Simulation summary

DFT-r2SCAN run on Ba2 Cu1 Te3 in C2/m finished: formation energy per atom = -1.34 eV atom⁻¹
r2SCAN+rVV10 run on Cd3 Hg1 Te5 Tl2 in Pm finished: formation energy per atom = -0.38 eV atom⁻¹